Calculated properties

We ran r2SCAN meta-GGA on an O atom (bonded to 2 In, 1 Ga and 1 Zn; 3.24 Å from the defect) at an O vacancy holding one H (charge +1; as H on metal; the missing O was bonded to 3 In; nearest metals In at 1.9 Å, In at 2.2 Å, In at 2.3 Å, Ga at 2.9 Å and Ga at 3.5 Å) in a-InGaZnO4 obtained at a quenching rate of 3 K ps⁻¹ (remark: such values missed their lab check; a learned potential made the glass; the sign means little, as η is near 1) and found that its ¹⁷O quadrupolar coupling constant C_Q is -1.72 MHz and its electric-field-gradient (EFG) asymmetry η is 0.90.

We ran r2SCAN meta-GGA on an O atom (bonded to 2 In and 2 Zn; to 3 In and 2 Zn without the defect; 3.06 Å from the defect) at an O vacancy (charge 0; the missing O was bonded to 2 In, 1 Ga and 1 Zn; nearest metals Ga at 1.7 Å, Zn at 1.7 Å, In at 2.5 Å, In at 3.0 Å and Ga at 3.5 Å) in amorphous indium gallium zinc oxide with an atomic ratio of In:Ga:Zn = 5:1:3 (remark: such values missed their lab check; a learned potential made the glass) and found that its ¹⁷O quadrupolar coupling constant C_Q is 2.50 MHz and its electric-field-gradient (EFG) asymmetry η is 0.70.

We ran r2SCAN meta-GGA on an O atom (bonded to 3 In at 2.02 to 2.26 Å) in amorphous indium gallium zinc oxide with an atomic ratio of In:Ga:Zn = 3:2:1 (pristine, quenched model 2) (remark: such values missed their lab check; a learned potential made the glass) and found that its ¹⁷O quadrupolar coupling constant C_Q is 4.23 MHz and its electric-field-gradient (EFG) asymmetry η is 0.85.

We ran HSE06 on r2SCAN geometries on an O atom (bonded to 2 In and 1 Zn at 1.89 to 2.13 Å) in amorphous In-Ga-Zn oxide (In:Ga:Zn = 2:1:1) (defect-free, quenched sample 4) (remark: such values missed their lab check; a learned potential made the glass) and found that its ¹⁷O quadrupolar coupling constant C_Q is 3.13 MHz.

When an O atom (bonded to 3 Ga; 3.49 Å from the defect) at an O vacancy (charge +2; the missing O was bonded to 3 Ga; nearest metals Ga at 2.5 Å, Ga at 2.6 Å, Ga at 2.8 Å, Zn at 3.5 Å and Ga at 3.6 Å) in amorphous indium gallium zinc oxide with an atomic ratio of In:Ga:Zn = 1:2:1 is calculated with LAK on r2SCAN geometries (remark: such values missed their lab check; a learned potential made the glass; includes a lasting rearrangement of the glass), the ¹⁷O quadrupolar coupling constant C_Q is 5.29 MHz.

We ran HSE06 on r2SCAN geometries on an O atom (bonded to 3 In and 1 Ga; 2.74 Å from the defect) at interstitial H (charge -1; as H on metal; nearest metals In at 1.8 Å, In at 2.0 Å, In at 3.0 Å, Ga at 3.0 Å and Zn at 3.2 Å) in amorphous indium gallium zinc oxide with an atomic ratio of In:Ga:Zn = 2:1:2 (remark: such values missed their lab check; a learned potential made the glass; usually not the lowest form at this charge) and found that its ¹⁷O quadrupolar coupling constant C_Q is -2.63 MHz.

When an O atom (bonded to 1 In, 2 Ga and 1 Zn; 3.65 Å from the defect) at interstitial H (charge +1; as a hydroxyl; nearest metals In at 2.3 Å, In at 2.6 Å, Zn at 2.6 Å, In at 2.6 Å and In at 2.8 Å) in amorphous indium gallium zinc oxide with an atomic ratio of In:Ga:Zn = 4:1:1 is calculated with LAK on r2SCAN geometries (remark: such values missed their lab check; a learned potential made the glass), the ¹⁷O quadrupolar coupling constant C_Q is 3.25 MHz.

When an O atom (bonded to 2 In, 1 Ga and 1 Zn at 1.86 to 2.33 Å) in amorphous indium gallium zinc oxide with an atomic ratio of In:Ga:Zn = 2:2:1 (pristine, quenched model 2) is calculated with HSE06 on r2SCAN geometries (remark: such values missed their lab check; a learned potential made the glass), the ¹⁷O quadrupolar coupling constant C_Q is -2.77 MHz.

When an O atom (neighbours Zn at 1.95 Å (which has 4 O), Zn at 1.98 Å (4 O), In at 2.19 Å (6 O), Zn at 2.30 Å (4 O); 2.65 Å from the defect) at interstitial H (charge -1; as H on metal; nearest metals Zn at 1.6 Å, Zn at 1.8 Å, Zn at 1.8 Å, Zn at 2.5 Å and Zn at 3.3 Å) in amorphous In-Zn oxide (In:Zn = 1:3) is calculated with r2SCAN meta-GGA (remark: such values missed their lab check; a learned potential made the glass; usually not the lowest form at this charge), the ¹⁷O quadrupolar coupling constant C_Q is 4.29 MHz and the electric-field-gradient (EFG) asymmetry η is 0.77.

We ran HSE06 on r2SCAN geometries on an O atom (bonded to 4 In; 3.27 Å from the defect) at an O vacancy (charge 0; the missing O was bonded to 3 In; nearest metals In at 1.7 Å, In at 2.0 Å, In at 2.1 Å, In at 3.7 Å and In at 3.7 Å) in amorphous indium gallium oxide with an atomic In:Ga ratio of 3:1 (remark: such values missed their lab check; a learned potential made the glass; the structure isn't a minimum in HSE06; it may ionize in a larger cell) and found that its ¹⁷O quadrupolar coupling constant C_Q is 0.64 MHz.

When an O atom (bonded to 1 In and 2 Zn; 3.86 Å from the defect) at an O vacancy holding one H (charge +1; as H on metal; the missing O was bonded to 1 Ga and 2 Zn; nearest metals Ga at 1.7 Å, Zn at 1.9 Å, Zn at 2.9 Å, Ga at 3.4 Å and Zn at 3.4 Å) in amorphous In-Ga-Zn oxide (In:Ga:Zn = 1:1:4) is calculated with r2SCAN meta-GGA (remark: such values missed their lab check; a learned potential made the glass), the ¹⁷O quadrupolar coupling constant C_Q is -3.19 MHz and the electric-field-gradient (EFG) asymmetry η is 0.82.